When RhCl(CO) on MnP-type RhSi(011), Si-terminated, in the b < a < c axis setting is calculated with rev-vdW-DF2 (remark: some starts fell apart, so it may be short-lived), the shortest adsorbate-to-substrate Rh–Si bond distance is 2.27 Å, the shortest Rh(adsorbate)–Rh(surface) bond length is 2.69 Å, the shortest adsorbate-to-substrate Cl–Rh bond distance is 2.66 Å, the intra-adsorbate Rh–C bond length is 1.87 Å, the intra-adsorbate C–O bond length is 1.16 Å and the intra-adsorbate Rh–Cl bond length is 2.38 Å.